formula  space group  functional  Bader charge on O [e]
Li2PtO3  C2/m  r2SCAN meta-GGA  -1.12